Computed values

Task: estimate the PBEsol+DMFT result for VMnIr2 intermetallic (P4/mmm).
Answer: largest long-lived d-shell local moment in the paramagnetic state 2.065 μB and maximum instantaneous local moment of a d shell 2.765 μB

Task: estimate the PBEsol+DMFT result for Hf3TiAl8 (R3m).
Answer: largest long-lived d-shell local moment in the paramagnetic state 0.160 μB and maximum instantaneous local moment of a d shell 1.633 μB

Q: What does PBEsol+DMFT give for the (001) surface of vanadium selenide V2Se3 (P-1) (thickness t = 7.8 Å) (remark: not the ground state)?
A: The largest long-lived d-shell local moment in the paramagnetic state is 2.327 μB and the maximum instantaneous local moment of a d shell is 2.672 μB.

Q: What does PBEsol+DMFT give for the titanium platinum sulfide TiPtS4 (I41md)?
A: The largest long-lived d-shell local moment in the paramagnetic state is 0.000 μB, the maximum instantaneous local moment of a d shell is 1.469 μB and the quasiparticle mass enhancement is 1.045.

Task: estimate the PBEsol+DMFT result for Si substituting for O in SrRu2O6 (P-31m) (16.7% Si).
Answer: largest long-lived d-shell local moment in the paramagnetic state 0.371 μB and maximum instantaneous local moment of a d shell 1.611 μB

Task: estimate the PBEsol+DMFT result for Au_Mg in magnesium titanium aluminum sulfide Mg2Ti3AlS8 (R-3m) (substituted fraction x = 1/4).
Answer: largest long-lived d-shell local moment in the paramagnetic state 0.636 μB and maximum instantaneous local moment of a d shell 1.534 μB

Q: What does PBEsol+DMFT give for a neutral Te-on-Ti antisite in a sheet of GeTiTe3 (30-atom cell)?
A: The largest long-lived d-shell local moment in the paramagnetic state is 0.772 μB and the maximum instantaneous local moment of a d shell is 1.689 μB.

Task: estimate the PBEsol+DMFT result for the (11-20) surface of Ir2CoPt (R3m) (6.7 Å film).
Answer: largest long-lived d-shell local moment in the paramagnetic state 1.399 μB, maximum instantaneous local moment of a d shell 1.831 μB and quasiparticle mass enhancement 2.187

Q: What does PBEsol+DMFT give for a neutral Ni vacancy (site 2 of 3) in Ca2Ni4ZnP3 (P-4m2) (30-atom cell)?
A: The largest long-lived d-shell local moment in the paramagnetic state is 0.089 μB and the maximum instantaneous local moment of a d shell is 0.997 μB.

Q: What does PBEsol+DMFT give for MnTiHfBa3O9 (P3m1)?
A: The largest long-lived d-shell local moment in the paramagnetic state is 2.959 μB and the maximum instantaneous local moment of a d shell is 3.165 μB.

Q: What does PBEsol+DMFT give for W substituting for Ti in Ruddlesden–Popper Sr3Ti2O7 (I4/mmm) (1 in 4)?
A: The largest long-lived d-shell local moment in the paramagnetic state is 0.161 μB and the maximum instantaneous local moment of a d shell is 1.275 μB.

Task: estimate the PBEsol+DMFT result for W_V (site 1 of 2) in calcium vanadium antimonide CaV3Sb4 (Fmmm) (substituted fraction x = 1/12).
Answer: largest long-lived d-shell local moment in the paramagnetic state 0.620 μB and maximum instantaneous local moment of a d shell 2.020 μB

Q: What does PBEsol+DMFT give for WPd2Au2 (Cm)?
A: The largest long-lived d-shell local moment in the paramagnetic state is 0.005 μB, the maximum instantaneous local moment of a d shell is 0.763 μB and the quasiparticle mass enhancement is 1.011.

Q: What does PBEsol+DMFT give for Se_I (site 1 of 2) in NbBr2I2 (Immm) (substituted fraction x = 1/16)?
A: The largest long-lived d-shell local moment in the paramagnetic state is 0.403 μB and the maximum instantaneous local moment of a d shell is 1.671 μB.

Task: estimate the PBEsol+DMFT result for neutral V_Pt (site 2 of 7) in Co3Pt13 intermetallic (Amm2) (32-atom host supercell).
Answer: largest long-lived d-shell local moment in the paramagnetic state 1.826 μB and maximum instantaneous local moment of a d shell 2.008 μB

Q: What does PBEsol+DMFT give for the vanadium telluride V2Te3 (R-3) (remark: not the ground state)?
A: The largest long-lived d-shell local moment in the paramagnetic state is 2.173 μB, the maximum instantaneous local moment of a d shell is 2.666 μB and the quasiparticle mass enhancement is 4.287.

Q: What does PBEsol+DMFT give for the (100) surface of SrMnGe (P4/nmm) (9.9 Å film)?
A: The largest long-lived d-shell local moment in the paramagnetic state is 2.660 μB and the maximum instantaneous local moment of a d shell is 3.012 μB.

Q: What does PBEsol+DMFT give for Cu2Sr4O4BrClI2 (Amm2)?
A: The largest long-lived d-shell local moment in the paramagnetic state is 0.825 μB and the maximum instantaneous local moment of a d shell is 0.928 μB.

Task: estimate the PBEsol+DMFT result for Fe4Co4Ni5 intermetallic (I4/m).
Answer: largest long-lived d-shell local moment in the paramagnetic state 2.295 μB and maximum instantaneous local moment of a d shell 2.618 μB

Q: What does PBEsol+DMFT give for HfNi2As2 (P-3m1)?
A: The largest long-lived d-shell local moment in the paramagnetic state is 0.065 μB, the maximum instantaneous local moment of a d shell is 0.992 μB and the quasiparticle mass enhancement is 1.240.

Q: What does PBEsol+DMFT give for MnS (Cmc21)?
A: The largest long-lived d-shell local moment in the paramagnetic state is 4.713 μB and the maximum instantaneous local moment of a d shell is 4.743 μB.

Task: estimate the PBEsol+DMFT result for the (11-20) surface of lanthanum iron silicide LaFe2Si (R3m) (thickness t = 3.9 Å).
Answer: largest long-lived d-shell local moment in the paramagnetic state 1.674 μB, maximum instantaneous local moment of a d shell 2.284 μB and quasiparticle mass enhancement 3.035

Task: estimate the PBEsol+DMFT result for the (110) surface of Fe2CoNi4 intermetallic (I4/mmm) (thickness t = 3.5 Å).
Answer: largest long-lived d-shell local moment in the paramagnetic state 2.814 μB and maximum instantaneous local moment of a d shell 2.926 μB

Task: estimate the PBEsol+DMFT result for Zn substituting for Pt in RhPtSi (F-43m) (1 in 8).
Answer: largest long-lived d-shell local moment in the paramagnetic state 0.039 μB and maximum instantaneous local moment of a d shell 1.166 μB